First-principles data

Sn2GeSi3N8 (Cm, No. 8), substitutional S impurity at the N site (site 1 of 6), 1 out of 16 by r²SCAN → a-axis lattice constant 10.20 Å, lattice parameter b 5.892 Å, cell parameter along the c axis 6.014 Å, average distance from the dopant site to its 4 nearest neighbors 2.355 Å, ΔV_atom/V_atom 5.656 %
Ru6Ge2Si (P-62m, No. 189) by optPBE-vdW → formation energy from the elements -0.02 eV/atom
CuBC4N4 (P-43m, No. 215), substitutional Se impurity at the N site, with 25% selenium by r²SCAN → total magnetic moment per cell 1 μ_B, largest local magnetic moment (spin contribution) 0.370 μ_B
Ti4NiCu (P4/mmm, No. 123), substitutional Co impurity at the Ni site, 1 out of 4 by HSE → electronic DOS in a window of about ±0.4 eV centered on the Fermi energy 0.485 states/eV per atom